DFT results

B3LYP-D4/C-PCM with no outer waters predicts that aqueous-phase [Pt(NH2OH)2(H2O)2]2+ (square planar, singlet, ligand bound by 2 amine N, protonated at O on N ×2; ligand, in any protonation state: hydroxylamine) has a Pt–N(amine) bond length of 2.022 angstrom and a distance between platinum and the coordinated water oxygen of 2.089 angstrom.